HSE06 hybrid DFT run on GaAlSb2 (P-4m2), Pd on Ga's site, an ordered alloy (remark: this charge state isn't settled) finished: shortest Pd–Sb bond length, q = +1 = 2.56 Å, Pd dopant offset from the lattice site at q = +1 = 0.17 Å